Task: estimate the PBE0 result for a vacancy of O next to interstitial H in rhombohedral LaAlO3 (R-3c) (remark: the atom fills the vacancy).
Answer: E_bind for V_{O}⁰ + Hᵢ⁺¹ -> (V_{O}–Hᵢ)⁺¹ (> 0 is attractive) 3.70 eV